With r2SCAN meta-GGA, we obtain for Ti2MoCu (P4/mmm) a density of states within about 0.4 eV of the Fermi level of 0.929 states/eV per atom.